Computed values

vertical GaSe/Mo₀.₂₅W₀.₇₅Se₂ heterostructure of monolayers / HSE06 with r²SCAN's spin-orbit shift / theoretical bandgap of Mo₀.₂₅W₀.₇₅Se₂ 1.741 eV / theoretical bandgap of GaSe 2.983 eV
P-3m1 Mg3Sb2(0001) on Fm-3m HfO2(111) / r²SCAN+rVV10 with HSE06 band edges / VBM of Mg₃Sb₂ relative to HfO₂ 4.56 eV / CBM of Mg₃Sb₂ relative to HfO₂ -0.35 eV
C2/c LaNbO4(010) on F-43m SiGe(110) / r²SCAN+rVV10 / work of interfacial separation 0.81 J/m² / shortest nearest-neighbor distance across the interface 1.74 Å / interface dipole -1.65 eV
Nb(110) on PbF2(110) (fluorite structure) / r²SCAN+rVV10 with HSE06 band edges / Ec − EF at the interface 1.95 eV